Simulation summary

r²SCAN+rVV10 gives PdCo6 (space group I4/mmm) (remark: doubtful: it includes the strain energy of another functional's geometry) a formation enthalpy of 0.0 eV per atom.
MACE-MPA-0 (machine-learned potential) gives FeCs2H4 (space group I4/mmm) a formation enthalpy of 0.0 eV per atom.